Crystal  Symmetry  Case  Theory  Remark  Result
B2 Co3  P4/mbm  P = 6 GPa  GGA-PBEsol  -  lattice constant a 5.115 Å; lattice constant c 3.022 Å; density 8.332 g/cm³; mean distance to the nearest neighbour 1.976 Å; mean distance from the Co site to its first shell of neighbours 2.108 Å
Ag4 Br8 Cd1 Hg1  Amm2  -  ωB97X  -  theoretical smallest direct gap 6.914 eV; median energy of the optical transitions 13.40 eV
rhombohedral BaBiO3  R-3  +3.6% shear strain between [0001] and [11-20]  r²SCAN  doubtful: the cells may differ in a second way, such as a distortion that only some of them made, so their differences needn't come from the stated change  theoretical band gap 0.3 eV
C$_{16}$H$_{8}$N$_{2}$  P$\bar{1}$  -  r2SCAN+D3(BJ)  -  lowest optical phonon at the zone centre (negative if imaginary) 50.46 cm⁻¹